GaNbNi₆ (space group P4/mmm) / r²SCAN / B0 217 GPa